formula  symmetry  case  functional  surface energy [J/m²]
AuInCl6 (11-3) surface  C2  -  r²SCAN+rVV10  0.2
CaNbN2 (10-14) surface  R-3m  -  DFT (PBE)  0.7
barium metatantalate (BaTa2O6)  P4/mmm  (001)-oriented surface  r²SCAN+rVV10  1.2
SrPd2As2 (116) surface  I4/mmm  -  r2SCAN meta-GGA  0.7
cubic barium zirconate (211) surface  Pm-3m  -  r²SCAN+rVV10  1.6
Ti3Pt2Bi2 (001) surface  I4/mmm  -  r²SCAN+rVV10  0.3
ThPtGe3 (100) surface  I4mm  -  r²SCAN+rVV10  0.9
Pt2PdSi (001) surface  I4/mcm  -  r2SCAN meta-GGA  1.7
orthorhombic dicalcium silicide (210) surface  -  -  r²SCAN+rVV10  0.9
NaCl-type tin arsenide (111) surface  -  -  DFT (PBE)  0.3
MgSiCl (0001) surface  P-3m1  -  r²SCAN+rVV10  0.1
Sr2O(O2)  C2/m  (10-1) surface  r²SCAN+rVV10  0.5